First-principles data

Within r²SCAN, Ga₂CuHf (space group P4/mmm) is found to have an absorption of a small sphere in water (400 to 700 nm) of 12 μm²/μm³ and an absorption of a small sphere in water (700 to 1350 nm) of 6.4 μm²/μm³.